Q: What does RPBE//rev-vdW-DF2 give for HCOOH* → HCOO* + H* on Mo(110) precovered with 2.7 CH2CHCH2/nm² (1.12 nm² cell) (remark: the barrier may be too high, as the path starts above the reactants' lowest state)?
A: The activation energy from the adsorbed reactant is 0.26 eV, the Ea,rev (from separately adsorbed products) is 1.61 eV and the transition-state energy relative to that on the clean surface, both referenced to the gas phase is 0.13 eV.

Q: What does r2SCAN+rVV10//rev-vdW-DF2 give for the reaction CH3C(CH3)OH* → CH3C(CH2)OH* + H* on Ru(0001) (remark: the same calculation in rev-vdW-DF2 missed its lab check)?
A: The activation energy from the adsorbed reactant is 0.50 eV.

Q: What does RPBE//rev-vdW-DF2 give for the dissociation of adsorbed CH2CNHCH2 into adsorbed CH2CNHCH and H on Rh(111)?
A: The activation energy from the adsorbed reactant is 0.65 eV.